Relaxed structures from a DFT study of interstitial W in ScAl7N8 (Cm)

They can include metastable forms and reference structures, such as a clean host or a free molecule. Learned potentials proposed many of the starting structures, and made any amorphous part.

A periodic cell (Al28N32Sc4W, charge -1, atomic moments summing to 2.3 μB), relaxed in r2SCAN with forces of up to 0.50 eV/Å left:
65
Lattice="-5.0116 6.3218 5.4805 5.0116 6.3218 -5.4805 -5.0257 6.3218 -5.484" pbc="T T T"
Al -0.01 11.019 -8.157
Al -2.536 9.482 -7.251
N -0.659 9.482 -7.3
Al -2.435 12.644 -7.294
N -0.536 12.642 -7.305
N 1.927 6.332 -5.45
N -2.82 6.385 -5.49
Al 0.019 6.354 -5.452
N -2.82 12.579 -5.491
Al -5.01 9.482 -5.424
N -3.06 9.482 -5.411
Sc 0.047 9.482 -5.413
N 2.111 9.482 -5.443
Sc -4.899 12.882 -5.413
Sc -4.9 18.726 -5.413
W -4.089 15.803 -4.691
N -5.589 7.901 -4.566
Al 2.578 7.887 -4.552
N -5.589 11.063 -4.567
N -0.569 7.811 -4.483
Al -2.44 7.91 -4.544
Al -2.44 11.054 -4.544
N -0.569 11.152 -4.484
Al -2.308 14.068 -4.491
N -5.873 14.373 -4.377
N -5.873 17.233 -4.379
Al -5.012 7.849 -2.811
N -3.148 7.818 -2.788
Al -5.012 11.114 -2.811
N -3.148 11.146 -2.789
Al -0.002 7.916 -2.716
N 1.945 7.9 -2.724
Al -0.003 11.048 -2.717
Al -5.023 14.265 -2.676
N -3.038 4.756 -2.635
Al 0.018 4.791 -2.608
N 1.891 4.752 -2.62
N -3.038 14.209 -2.637
N -5.498 9.482 -2.08
Al -2.783 9.482 -2.062
N -0.901 9.482 -2.131
Al -7.417 9.482 -1.901
Al -2.421 3.16 -1.787
N -0.527 3.16 -1.785
Al -2.501 6.347 -1.78
N -0.62 6.383 -1.843
Al -7.447 12.642 -1.813
N -5.548 12.642 -1.824
Al -2.501 12.617 -1.78
N -0.62 12.581 -1.843
Al -1.078 9.481 -0.281
N -2.977 9.482 -0.087
Al -4.992 6.287 0.027
N -3.084 6.311 0.031
N -7.301 9.481 -0.032
Sc -5.198 9.482 -0.016
Al -2.433 4.755 0.929
Al -2.69 7.862 1.034
Al -2.689 11.102 1.032
Al -7.321 11.218 0.992
N -5.438 7.744 1.081
N -5.439 11.22 1.081
N -3.066 4.742 2.757
Al -4.994 7.851 2.872
N -3.12 7.89 2.861

A periodic cell (Al28N32Sc4W, charge -1, atomic moments summing to 0.5 μB), relaxed in r2SCAN with forces of up to 0.41 eV/Å left:
65
Lattice="-5.0116 6.3218 5.4805 5.0116 6.3218 -5.4805 -5.0257 6.3218 -5.484" pbc="T T T"
Al 0.026 11.109 -8.207
N -0.662 9.625 -7.349
Al -2.454 12.695 -7.273
N -0.517 12.716 -7.315
Al -2.489 9.619 -7.232
N -3.217 12.492 -5.582
N -3.207 16.056 -5.6
N -3.008 6.376 -5.455
N 2.151 9.468 -5.479
Sc 0.052 9.672 -5.479
Al 0.008 6.344 -5.431
N 1.956 6.35 -5.432
Al -5.023 9.522 -5.423
N -3.097 9.497 -5.432
Al -2.466 7.944 -4.553
N -0.586 7.895 -4.542
Al 2.544 7.925 -4.528
N -5.609 7.999 -4.497
Al -2.679 11.068 -4.527
W -3.15 14.297 -4.546
N -5.678 17.393 -4.481
N -5.576 10.97 -4.424
N -0.78 11.343 -4.439
N -5.708 14.466 -4.442
Al -1.169 13.143 -4.037
N -3.07 4.751 -2.768
Al 0.058 4.817 -2.763
Al 0.027 7.956 -2.781
N 1.939 4.803 -2.723
N 1.926 7.945 -2.727
Al -4.996 7.964 -2.736
N -3.091 7.959 -2.747
Al -5.026 11.063 -2.664
N -3.142 11.101 -2.681
Al -0.009 11.11 -2.727
Al -5.232 14.32 -2.641
N -3.354 14.307 -2.493
N -0.58 6.389 -2.064
N -0.7 12.794 -2.063
Al -2.409 6.355 -1.981
Al -7.552 9.538 -1.884
N -5.681 9.496 -1.913
N -0.608 9.549 -1.856
Al -2.429 3.184 -1.84
N -0.486 3.219 -1.822
Al -2.536 9.526 -1.793
Al -7.451 12.647 -1.767
N -5.588 12.636 -1.775
Al -2.65 12.715 -1.797
Al -4.542 6.087 -0.197
N -2.641 6.294 -0.119
Sc -0.267 6.412 -0.017
N -3.054 9.551 -0.011
Al -0.125 9.591 0.005
Sc -0.057 12.68 -0.036
Sc -5.351 9.265 0.114
Al -2.4 4.708 0.911
Al -2.671 7.96 0.949
Al -7.489 11.136 0.924
Al -2.539 11.062 0.943
N -5.613 11.149 0.965
N -4.58 7.553 1.06
N -3.125 4.82 2.705
Al -4.687 8.026 2.893
N -2.857 7.971 2.954

A periodic cell (Al28N32Sc4W, charge -1, atomic moments summing to 3.4 μB), relaxed in r2SCAN with forces of up to 0.18 eV/Å left:
65
Lattice="-5.0116 6.3218 5.4805 5.0116 6.3218 -5.4805 -5.0257 6.3218 -5.484" pbc="T T T"
Al 0.021 11.111 -8.204
N -0.68 9.626 -7.356
Al -2.483 12.705 -7.321
N -0.544 12.727 -7.325
Al -2.502 9.621 -7.242
N -3.199 16.092 -5.65
N -3.188 12.523 -5.637
N -3 6.389 -5.451
N 2.158 9.51 -5.461
Sc 0.06 9.657 -5.492
N 1.952 6.337 -5.425
Al 0.004 6.352 -5.426
Al -5.029 9.512 -5.431
N -3.107 9.503 -5.44
Al 2.541 7.935 -4.553
Al -2.468 7.954 -4.557
N -0.587 7.902 -4.541
N -5.61 7.99 -4.512
Al -2.721 11.095 -4.533
W -3.136 14.309 -4.477
N -5.673 17.376 -4.482
N -5.56 10.972 -4.428
N -0.78 11.308 -4.428
N -5.639 14.422 -4.439
Al -1.18 13.048 -3.945
N -3.08 4.795 -2.756
Al 0.051 4.814 -2.776
N -3.1 7.97 -2.75
Al 0.029 7.953 -2.784
N 1.923 7.952 -2.763
N 1.928 4.798 -2.745
Al -5.006 7.967 -2.749
Al -5.024 11.065 -2.662
N -3.146 11.074 -2.664
Al 0.009 11.07 -2.712
Al -5.208 14.317 -2.613
N -3.342 14.353 -2.384
N -0.584 6.384 -2.066
N -0.688 12.77 -2.058
Al -2.417 6.378 -1.982
Al -7.565 9.536 -1.896
N -5.684 9.494 -1.907
Al -2.445 3.228 -1.836
N -0.497 3.226 -1.826
Al -2.524 9.516 -1.794
N -0.605 9.526 -1.842
Al -7.455 12.648 -1.762
N -5.588 12.636 -1.772
Al -2.684 12.717 -1.803
Al -4.562 6.09 -0.218
N -2.646 6.309 -0.107
Sc -0.257 6.373 -0.034
N -3.037 9.529 -0.001
Al -0.087 9.581 0.009
Sc -0.046 12.66 -0.041
Sc -5.245 9.318 0.087
Al -2.391 4.725 0.93
Al -7.509 11.115 0.924
Al -2.527 11.057 0.94
Al -2.661 7.938 0.963
N -5.617 11.145 0.955
N -4.65 7.555 1.052
N -3.116 4.832 2.695
Al -4.701 8.031 2.903
N -2.871 7.967 2.933

A periodic cell (Al28N32Sc4W, charge -4), relaxed in r2SCAN with forces of up to 0.24 eV/Å left:
65
Lattice="-5.0116 6.3218 5.4805 5.0116 6.3218 -5.4805 -5.0257 6.3218 -5.484" pbc="T T T"
Sc -0.02 12.642 -10.926
Al 0.015 11.096 -8.162
N -0.736 9.636 -7.279
Al -2.461 12.702 -7.338
N -0.52 12.744 -7.347
Al -2.574 9.588 -7.237
N -3.162 16.16 -5.653
N -3.013 12.45 -5.625
N 1.966 6.333 -5.46
N 2.262 9.486 -5.473
Al -5.05 15.845 -5.455
N -2.969 6.408 -5.43
Al 0.027 6.362 -5.43
N -3.186 9.457 -5.443
Sc 0.096 9.761 -5.438
Al 2.56 7.916 -4.571
Al -2.441 7.975 -4.561
Al -1.351 12.995 -4.601
N -0.559 7.914 -4.528
N -5.604 7.994 -4.486
Al -2.821 11 -4.457
N -5.663 17.34 -4.451
N -5.529 11.01 -4.433
N -0.969 11.167 -4.308
W -3.163 14.386 -4.317
N -5.745 14.509 -4.32
N -3.052 4.817 -2.752
Al 0.082 4.8 -2.784
N 1.947 4.795 -2.759
N -3.07 7.972 -2.751
Al 0.058 7.972 -2.768
N 1.943 7.961 -2.774
Al -4.989 7.987 -2.74
Al -0.058 11.116 -2.707
N -3.207 11.041 -2.596
Al -5.062 11.091 -2.642
Al -5.243 14.327 -2.56
N -3.394 14.393 -2.317
N -0.468 6.381 -2.057
Al -2.288 6.407 -2.004
N -0.487 3.206 -1.868
N -5.703 9.5 -1.913
Al -7.578 9.557 -1.896
Al -2.587 12.731 -1.923
N -0.659 12.702 -1.895
Al -2.399 3.238 -1.838
N -0.608 9.513 -1.807
Al -7.524 12.664 -1.776
Al -2.531 9.51 -1.741
N -5.656 12.649 -1.744
Al -4.298 6.054 -0.297
N -2.446 6.435 -0.158
Al -0.073 3.188 0.035
Sc -0.11 6.52 0.046
N -3.103 9.53 0.02
Sc -5.432 9.254 0.126
Al -2.4 4.781 0.863
N -4.658 7.424 0.941
Al -2.522 11.042 0.917
Al -7.467 11.148 0.924
Al -2.668 7.972 0.974
N -5.596 11.163 0.962
N -3.137 4.835 2.668
Al -4.909 7.886 2.769
N -3.021 7.957 2.922

A periodic cell (Al28N32Sc4W, charge -4, atomic moments summing to 1.4 μB), relaxed in r2SCAN with forces of up to 0.17 eV/Å left:
65
Lattice="-5.0116 6.3218 5.4805 5.0116 6.3218 -5.4805 -5.0257 6.3218 -5.484" pbc="T T T"
Al 0.013 11.106 -8.155
N -0.716 9.622 -7.293
Al -2.479 12.714 -7.288
N -0.536 12.739 -7.307
Al -2.561 9.573 -7.232
N -3.24 16.204 -5.712
N -3.068 12.452 -5.557
N 2.279 9.461 -5.512
Sc 0.128 9.751 -5.454
Sc -5.002 6.321 -5.439
N 1.947 6.321 -5.421
N -2.945 6.39 -5.418
Al 0.006 6.367 -5.432
N -3.194 9.444 -5.443
Al 2.56 7.909 -4.567
Al -2.445 7.965 -4.557
Al -1.339 13.016 -4.624
N -0.564 7.928 -4.53
N -5.603 7.982 -4.473
Al -2.799 10.969 -4.46
N -5.548 11.002 -4.438
N -5.681 14.495 -4.368
W -3.111 14.486 -4.415
N -5.688 17.374 -4.427
N -0.962 11.181 -4.331
Al 0.075 4.794 -2.778
Al 0.05 7.984 -2.777
N 1.936 7.959 -2.765
N 1.943 4.797 -2.717
N -3.075 4.869 -2.704
Al -4.999 7.979 -2.723
N -3.08 7.988 -2.745
Al -0.052 11.121 -2.723
Al -5.071 11.088 -2.645
N -3.21 11.076 -2.608
Al -5.186 14.331 -2.583
N -3.359 14.285 -2.317
N -0.469 6.389 -2.057
Al -2.292 6.429 -1.997
Al -2.415 3.19 -1.939
N -0.483 3.197 -1.873
N -5.698 9.506 -1.909
Al -7.571 9.558 -1.907
N -0.652 12.696 -1.887
N -0.626 9.525 -1.818
Al -7.516 12.655 -1.775
N -5.65 12.655 -1.766
Al -2.572 12.705 -1.834
Al -2.542 9.529 -1.747
Al -4.283 6.042 -0.287
N -2.433 6.443 -0.152
Al -0.096 3.176 0.027
Sc -0.151 6.477 0.03
N -3.072 9.541 0.03
Al -0.082 9.596 0.03
Sc -5.408 9.265 0.133
Al -2.422 4.759 0.841
N -4.639 7.425 0.938
Al -2.66 7.969 0.973
Al -7.485 11.082 0.966
Al -2.537 11.055 0.955
N -5.599 11.172 0.965
N -3.136 4.83 2.652
Al -4.905 7.884 2.762
N -3.006 7.952 2.916

A periodic cell (Al28N32Sc4W), relaxed in r2SCAN with forces of up to 0.36 eV/Å left:
65
Lattice="-5.0116 6.3218 5.4805 5.0116 6.3218 -5.4805 -5.0257 6.3218 -5.484" pbc="T T T"
Al 0.016 11.096 -8.261
N -0.631 9.635 -7.336
Al -2.455 12.685 -7.292
N -0.498 12.69 -7.325
Al -2.468 9.625 -7.236
N -3.22 12.474 -5.609
N -3.198 16.029 -5.588
N -3.025 6.366 -5.452
N 2.052 9.518 -5.462
Al 0.013 6.321 -5.434
N 1.957 6.358 -5.437
Al -4.989 9.533 -5.415
N -3.054 9.502 -5.424
Sc -0.019 9.568 -5.435
Al -2.627 11.09 -4.552
W -3.14 14.263 -4.555
Al -2.486 7.922 -4.543
N -0.601 7.859 -4.532
Al 2.527 7.944 -4.535
N -5.626 8.016 -4.511
N -0.645 11.372 -4.519
N -5.73 14.452 -4.456
N -5.685 17.381 -4.51
N -5.578 10.967 -4.425
Al -1.151 13.166 -3.964
N -3.093 4.742 -2.76
Al 0.052 4.817 -2.75
Al 0.028 7.941 -2.763
Al -5 7.968 -2.75
N 1.941 4.794 -2.733
N -3.099 7.95 -2.743
N 1.928 7.938 -2.73
Al -5.005 11.06 -2.674
N -3.106 11.104 -2.713
Al 0.032 11.112 -2.733
Al -5.227 14.314 -2.653
N -3.345 14.307 -2.5
N -0.687 12.792 -2.077
Al -2.435 6.339 -1.978
N -0.605 6.385 -2.047
Al -7.544 9.528 -1.875
N -5.672 9.494 -1.92
N -0.598 9.552 -1.884
Al -2.45 3.19 -1.826
N -0.497 3.227 -1.794
Al -2.527 9.524 -1.809
Al -7.435 12.644 -1.753
N -5.571 12.63 -1.774
Al -2.655 12.712 -1.8
Al -4.604 6.267 -0.194
N -2.748 6.224 -0.118
Sc -0.256 6.394 -0.018
N -3.055 9.552 -0.031
Al -0.126 9.575 -0.014
Sc -0.074 12.684 -0.043
Sc -5.353 9.302 0.11
Al -7.504 11.13 0.933
Al -2.545 11.059 0.928
Al -2.389 4.706 0.957
Al -2.674 7.973 0.961
N -5.625 11.155 0.983
N -4.59 7.628 1.096
N -3.101 4.82 2.729
Al -4.664 8.056 2.929
N -2.836 7.973 2.969

A periodic cell (Al28N32Sc4W, atomic moments summing to 1.5 μB), relaxed in r2SCAN with forces of up to 0.21 eV/Å left:
65
Lattice="-5.0116 6.3218 5.4805 5.0116 6.3218 -5.4805 -5.0257 6.3218 -5.484" pbc="T T T"
Al 0.016 11.094 -8.264
Al -2.462 12.686 -7.35
N -0.64 9.635 -7.336
N -0.503 12.693 -7.335
Al -2.478 9.632 -7.241
N -3.147 12.527 -5.67
N -3.207 15.997 -5.599
N -3.026 6.36 -5.45
N 2.051 9.54 -5.462
Al 0.014 6.327 -5.432
N 1.96 6.353 -5.449
Al -4.981 9.532 -5.416
N -3.052 9.51 -5.425
Sc -0.027 9.573 -5.431
Al 2.528 7.956 -4.558
Al -2.665 11.134 -4.553
Al -2.488 7.921 -4.546
N -0.602 7.86 -4.531
N -5.623 8.018 -4.518
N -0.644 11.363 -4.505
N -5.746 14.46 -4.454
N -5.678 17.373 -4.515
N -5.567 10.973 -4.428
W -3.136 14.255 -4.442
Al -1.163 13.102 -3.914
N -3.092 4.756 -2.76
N 1.937 4.791 -2.761
Al 0.033 7.935 -2.765
N 1.932 7.944 -2.761
Al -4.999 7.968 -2.756
Al 0.052 4.825 -2.749
N -3.099 7.942 -2.745
Al -5.007 11.056 -2.671
N -3.117 11.062 -2.697
Al 0.046 11.09 -2.719
Al -5.256 14.303 -2.647
N -3.352 14.361 -2.458
N -0.674 12.778 -2.069
Al -2.421 6.345 -1.971
N -0.589 6.386 -2.023
Al -7.557 9.524 -1.875
N -5.679 9.485 -1.906
N -0.598 9.535 -1.883
Al -2.444 3.229 -1.81
N -0.497 3.238 -1.79
Al -2.522 9.506 -1.814
Al -7.447 12.642 -1.751
N -5.578 12.627 -1.768
Al -2.685 12.709 -1.838
Al -4.613 6.251 -0.2
N -2.756 6.234 -0.113
Sc -0.202 6.395 0.013
N -3.063 9.539 -0.034
Al -0.115 9.565 -0.019
Sc -0.075 12.679 -0.049
Sc -5.271 9.35 0.101
Al -7.514 11.11 0.921
Al -2.537 11.052 0.912
Al -2.385 4.718 0.958
Al -2.678 7.958 0.962
N -5.628 11.156 0.983
N -4.639 7.622 1.085
N -3.091 4.82 2.726
Al -4.678 8.06 2.935
N -2.851 7.972 2.96

A periodic cell (Al56N64Sc8W), relaxed in r2SCAN:
129
Lattice="-10.0372 -6.3218 -0.0035 10.0372 -6.3218 0.0035 0.0141 -6.3218 10.9645" pbc="T T T"
Al -0.036 -9.495 0.044
N 1.96 -9.536 0.013
Sc 4.936 -9.458 0.023
Al -5 -6.356 0.028
N -8.043 -6.303 0.003
N -3.047 -6.318 0.022
N -3.027 -3.153 0.002
Sc 4.668 -3.367 0.121
Al -2.534 -7.961 0.936
Al 2.41 -7.956 0.905
W 1.932 -4.752 0.945
Al 2.511 -11.103 0.952
Al -2.642 -11.048 0.962
N -0.663 -10.958 1.015
N -0.639 -8.018 1.016
Al 7.629 -7.964 0.962
Al -7.512 -7.833 0.953
N -5.627 -7.825 1
N 4.391 -7.652 0.968
N -5.624 -4.835 0.982
Al -2.533 -4.718 0.95
N -0.658 -4.571 1.02
N -0.566 -1.672 1.033
N 5.443 -5.057 1.091
Al 3.887 -5.867 1.523
Al -4.991 -7.864 2.745
Al 0.004 -7.89 2.747
Al -5.017 -4.759 2.747
Al -0.014 -11.032 2.756
N 1.921 -11.045 2.765
Al -9.99 -7.927 2.771
N -8.088 -7.926 2.775
N -3.09 -7.888 2.779
N 1.927 -7.896 2.755
Al 5.081 -7.896 2.758
N 6.948 -7.852 2.759
N -3.114 -4.738 2.772
Al -0.137 -4.681 2.813
Al -4.654 -10.949 2.919
N -2.838 -11.037 2.955
N 1.722 -4.687 2.995
N 4.354 -6.223 3.411
N -0.548 -9.438 3.597
N 4.479 -9.448 3.649
N -5.661 -6.309 3.552
N -0.713 -3.103 3.589
Al -2.352 -12.656 3.725
N -0.465 -12.659 3.701
Al 2.487 -12.638 3.656
Al -7.423 -9.484 3.671
N -5.496 -9.465 3.687
Al 2.546 -9.479 3.658
Al 7.477 -9.459 3.673
Al -2.405 -9.411 3.717
Al -2.479 -6.319 3.667
N -0.58 -6.322 3.681
Al 2.405 -6.29 3.686
Sc 4.987 -6.327 5.441
N -2.98 -12.658 5.506
Al 0.058 -12.651 5.545
N 2.006 -12.641 5.519
Sc 5.005 -12.637 5.49
Sc -10.008 -9.468 5.47
N -7.931 -9.469 5.494
Al -4.956 -9.472 5.54
N -3.015 -9.468 5.533
Sc 0.031 -9.484 5.521
N 2.098 -9.483 5.492
Al 5.033 -9.471 5.527
N 6.964 -9.471 5.511
N -2.963 -6.31 5.492
Al 0.012 -6.31 5.516
N 1.988 -6.328 5.524
Al 2.567 -14.237 6.44
Al -2.467 -11.083 6.441
Al 2.561 -11.052 6.446
Al 7.573 -11.054 6.42
Al -7.47 -11.039 6.429
Al -2.454 -7.88 6.422
Al 2.562 -7.914 6.437
Al -2.474 -14.219 6.452
N -0.585 -14.142 6.48
N -0.585 -11.163 6.477
N -5.579 -10.989 6.46
N 4.439 -10.961 6.478
N -5.59 -7.997 6.472
N 4.441 -7.969 6.476
N -0.578 -7.8 6.465
N -0.58 -4.808 6.453
N -3.099 -14.245 8.24
Al 0.03 -14.202 8.248
N 1.951 -14.216 8.229
N -8.077 -11.067 8.225
Al -5 -11.065 8.241
N -3.103 -11.05 8.243
Al 0.02 -11.093 8.245
N 6.985 -11.056 8.231
Al -9.982 -11.047 8.208
Al 5.083 -11.033 8.228
Al -4.963 -7.937 8.206
N -3.064 -7.921 8.213
Al 0.061 -7.891 8.213
N 1.954 -7.894 8.221
Al -4.994 -14.255 8.265
N 1.936 -11.089 8.251
Al 7.658 -12.66 9.013
N -0.677 -12.644 8.989
N -5.637 -9.482 9.038
N 4.397 -9.504 9.043
N -0.531 -6.31 8.959
Al 2.5 -15.804 9.119
Al -2.542 -12.652 9.113
N 4.55 -12.657 9.123
Al -2.47 -9.484 9.133
N -0.562 -9.472 9.123
Al 2.523 -9.481 9.088
Al -2.479 -15.799 9.184
N -0.533 -15.803 9.152
Al 2.599 -12.66 9.154
Al -7.489 -12.645 9.155
N -5.563 -12.649 9.156
Al 5.462 -12.738 10.769
N 1.874 -12.852 10.853
N 7.308 -12.774 10.853
N 1.916 -9.316 10.89
N -3.046 -15.785 10.952
Sc -0.165 -12.629 10.957
Sc 9.921 -12.619 10.966
Al -0.026 -9.431 10.957

A periodic cell (Al28N32Sc4W, charge +1, atomic moments summing to 0.8 μB), relaxed in r2SCAN with forces of up to 0.34 eV/Å left:
65
Lattice="-5.0116 6.3218 5.4805 5.0116 6.3218 -5.4805 -5.0257 6.3218 -5.484" pbc="T T T"
Al 0.017 11.101 -8.255
N -0.627 9.63 -7.338
Al -2.461 12.682 -7.329
N -0.506 12.695 -7.314
Al -2.466 9.623 -7.245
N -3.184 12.542 -5.608
N -3.218 15.993 -5.581
N -3.024 6.361 -5.459
Sc 4.942 6.366 -5.516
N 2.047 9.517 -5.466
Al 0.004 6.329 -5.431
N 1.95 6.363 -5.435
Al -4.992 9.523 -5.421
N -3.056 9.508 -5.437
Sc -0.025 9.564 -5.432
Al -2.632 11.09 -4.56
Al -2.491 7.921 -4.547
N -0.607 7.859 -4.528
Al 2.527 7.948 -4.534
N -5.626 8.017 -4.507
N -0.648 11.367 -4.514
W -3.146 14.237 -4.518
N -5.728 14.451 -4.475
N -5.685 17.387 -4.502
N -5.575 10.963 -4.43
Al -1.13 13.121 -3.916
N -3.092 4.746 -2.762
Al 0.026 7.938 -2.764
Al 0.044 4.814 -2.749
N 1.934 4.792 -2.733
N 1.929 7.941 -2.733
Al -5.001 7.967 -2.748
N -3.101 7.952 -2.745
Al -5.008 11.06 -2.676
N -3.107 11.11 -2.722
Al 0.038 11.099 -2.724
Al -5.261 14.309 -2.655
N -3.335 14.31 -2.532
N -0.685 12.789 -2.068
Al -2.434 6.344 -1.982
N -0.599 6.382 -2.036
Al -7.55 9.529 -1.871
N -5.674 9.493 -1.905
N -0.6 9.548 -1.883
Al -2.454 3.209 -1.816
N -0.504 3.222 -1.798
Al -2.521 9.525 -1.824
Al -7.435 12.64 -1.755
N -5.566 12.633 -1.777
Al -2.664 12.702 -1.786
Al -4.601 6.259 -0.192
N -2.742 6.23 -0.11
Sc -0.279 6.374 -0.009
N -3.044 9.56 -0.035
Al -0.146 9.589 -0.017
Sc -5.241 9.357 0.094
Al -7.514 11.118 0.924
Al -2.54 11.072 0.933
Al -2.394 4.698 0.961
Al -2.675 7.967 0.956
N -5.631 11.153 0.982
N -4.619 7.637 1.085
N -3.098 4.816 2.733
N -2.827 7.969 2.948
Al -4.655 8.059 2.935

A periodic cell (Al28N32Sc4W, charge -2, atomic moments summing to 1.2 μB), relaxed in r2SCAN with forces of up to 0.23 eV/Å left:
65
Lattice="-5.0116 6.3218 5.4805 5.0116 6.3218 -5.4805 -5.0257 6.3218 -5.484" pbc="T T T"
Al 0.024 11.107 -8.211
N -0.686 9.629 -7.358
Al -2.46 12.701 -7.307
N -0.522 12.724 -7.339
Al -2.508 9.626 -7.236
N -3.185 12.458 -5.656
N -3.198 16.049 -5.598
N 2.149 9.509 -5.457
Sc 0.044 9.656 -5.492
Al 0.02 6.342 -5.435
N 1.967 6.343 -5.449
N -3.011 6.376 -5.448
Al -5.008 9.53 -5.419
N -3.09 9.496 -5.422
Al -2.463 7.942 -4.552
Al 2.542 7.936 -4.552
N -0.582 7.89 -4.541
N -5.609 8.004 -4.511
Al -2.699 11.103 -4.516
W -3.154 14.28 -4.47
N -5.67 17.381 -4.491
N -5.556 10.977 -4.415
N -0.765 11.33 -4.443
N -5.728 14.472 -4.432
Al -1.198 13.124 -4.045
N -3.068 4.766 -2.767
Al 0.063 4.827 -2.768
N 1.939 4.804 -2.755
N 1.926 7.95 -2.755
Al 0.031 7.955 -2.78
Al -5 7.972 -2.747
N -3.093 7.952 -2.747
Al -5.019 11.061 -2.652
N -3.145 11.06 -2.657
Al -0.004 11.102 -2.726
Al -5.216 14.318 -2.641
N -3.362 14.376 -2.398
N -0.573 6.393 -2.054
N -0.683 12.778 -2.058
Al -2.399 6.358 -1.973
Al -7.565 9.531 -1.876
N -5.691 9.49 -1.908
N -0.607 9.539 -1.858
Al -2.658 12.735 -1.862
Al -2.421 3.218 -1.817
N -0.481 3.236 -1.813
Al -2.535 9.509 -1.782
N -5.595 12.635 -1.77
Al -7.46 12.651 -1.761
Al -4.549 6.086 -0.218
N -2.646 6.286 -0.114
Sc -0.207 6.42 0.003
N -3.069 9.532 -0.01
Al -0.098 9.57 0.002
Sc -0.062 12.672 -0.044
Sc -5.378 9.262 0.119
Al -2.376 4.726 0.934
Al -2.534 11.046 0.921
Al -7.489 11.131 0.921
Al -2.673 7.952 0.956
N -5.611 11.148 0.964
N -4.596 7.542 1.054
N -3.119 4.824 2.708
Al -4.715 8.022 2.893
N -2.886 7.971 2.962

A periodic cell (Al28N32Sc4W, charge -2, atomic moments summing to 2.6 μB), relaxed in r2SCAN with forces of up to 0.19 eV/Å left:
65
Lattice="-5.0116 6.3218 5.4805 5.0116 6.3218 -5.4805 -5.0257 6.3218 -5.484" pbc="T T T"
Al 0.021 11.109 -8.208
N -0.685 9.627 -7.36
Al -2.474 12.707 -7.335
N -0.535 12.726 -7.336
Al -2.506 9.631 -7.234
N -3.179 12.496 -5.673
N -3.205 16.106 -5.654
N 2.17 9.514 -5.473
Sc 0.069 9.653 -5.503
Al 0.009 6.345 -5.43
N 1.959 6.341 -5.448
N -3.001 6.393 -5.443
Al -5.012 9.527 -5.421
N -3.095 9.514 -5.423
Al 2.546 7.937 -4.567
Al -2.463 7.958 -4.553
N -0.582 7.902 -4.544
N -5.604 7.999 -4.512
Al -2.707 11.124 -4.515
W -3.125 14.231 -4.457
N -5.675 17.38 -4.484
N -5.553 10.976 -4.415
N -0.758 11.3 -4.426
N -5.705 14.457 -4.443
Al -1.159 13.059 -3.953
N -3.08 4.795 -2.757
Al 0.058 4.829 -2.774
N 1.934 4.802 -2.758
Al 0.03 7.956 -2.784
N 1.923 7.954 -2.778
Al -5.001 7.972 -2.744
N -3.096 7.962 -2.747
Al 0.013 11.07 -2.71
N -3.152 11.047 -2.65
Al -5.025 11.056 -2.646
Al -5.222 14.317 -2.639
N -3.36 14.369 -2.387
N -0.575 6.394 -2.057
N -0.675 12.77 -2.054
Al -2.405 6.371 -1.978
Al -2.425 3.226 -1.86
Al -7.573 9.536 -1.891
N -5.698 9.486 -1.905
Al -2.682 12.719 -1.852
N -0.476 3.245 -1.81
Al -2.536 9.505 -1.771
N -0.609 9.524 -1.841
N -5.596 12.637 -1.77
Al -7.462 12.652 -1.757
Al -4.554 6.086 -0.22
N -2.64 6.298 -0.113
Sc -0.236 6.399 -0.004
N -3.078 9.53 0.001
Al -0.064 9.577 0.015
Sc -0.046 12.662 -0.04
Sc -5.39 9.266 0.132
Al -2.378 4.728 0.925
Al -2.535 11.046 0.921
Al -7.509 11.109 0.924
Al -2.674 7.953 0.957
N -5.62 11.153 0.962
N -4.612 7.533 1.054
N -3.113 4.834 2.69
Al -4.707 8.04 2.9
N -2.88 7.975 2.953
